{"formula": "L12 Au3Pd", "sg": "Pm-3m", "xc": "GGA-PBEsol", "V/N [A^3/atom]": 16.6}